Simulation summary

hydroxylated α-Al₂O₃(0001) slab with 15.3 bridging OH per nm² of surface, ordered monolayer of the aminosilane C15H33NSi (O-H* + R-SiMe2(NMe2) → O-SiMe2R* + HNMe2, R = undec-10-enyl), coverage 3.41 molecules nm⁻², 2 per surface cell | r2SCAN+rVV10 on rev-vdW-DF2 geometries (remark: this kind of calculation missed its lab check; such changes were mostly too negative) | coating-induced vacuum level shift without band bending: 0.82 eV